Simulation summary

Task: estimate the r2SCAN meta-GGA result for Bi2GaO6 in P42/mnm, no. 136.
Answer: formation enthalpy -1.22 eV/atom

Q: What does r2SCAN meta-GGA give for Co2VSb in Fm-3m, no. 225?
A: The crystal density is 9.00 g/cc, the E_coh per atom is 4.21 eV/atom and the total DOS at the Fermi energy is 0.631 per eV per atom.

Task: estimate the r2SCAN meta-GGA result for Cs3Co2O5 in C2/m.
Answer: V/N 20.2 Å^3/atom

Task: estimate the r2SCAN meta-GGA result for Sc2InC in P63/mmc, no. 194.
Answer: formation enthalpy -0.68 eV/atom

Q: What does r²SCAN+rVV10 give for Rb2TcI6 in I4/m, no. 87?
A: The V/N is 39.5 Å^3/atom.

Task: estimate the r²SCAN+rVV10 result for SrGa2Te4 in I-4, no. 82.
Answer: formation enthalpy -0.82 eV/atom

Task: estimate the r²SCAN+rVV10 result for Na2PdBr5 in P-1.
Answer: crystal density 4.11 g/cc, energy relative to the most stable decomposition products 26 meV/atom and E_coh per atom 2.82 eV/atom

Task: estimate the r2SCAN meta-GGA result for Mn3CuC in Pm-3m.
Answer: crystal density 6.48 g/cc, E_coh per atom 4.26 eV/atom and total DOS at the Fermi energy 0.411 per eV per atom

In experiments on PbSe (Fm-3m), the band gap is 0.28 eV (direct).
Task: estimate the DFT (PBE) result for PbSe in P4/nmm.
Answer: computed VBM–CBM gap 0.00 eV

Task: estimate the HSE06 hybrid DFT result for TlAuS in Imma, no. 74.
Answer: computed VBM–CBM gap 0.00 eV

Task: estimate the r2SCAN meta-GGA result for Li3Mg2IrO6 in C2/m, no. 12.
Answer: crystal density 5.40 g/cc, energy relative to the most stable decomposition products 12 meV/atom and E_coh per atom 4.78 eV/atom

Task: estimate the PBEsol+DMFT at 600 K with U = 7.5 eV result for TlCoCl3 (thallium cobalt trichloride) in P63/mmc, no. 194 (u: 7.5, double counting: following, kelvin: 600).
Answer: magnetic-ion contribution to the states at the poorer edge of the DMFT gap (0 if there is no gap or a wide band sets it) 90 %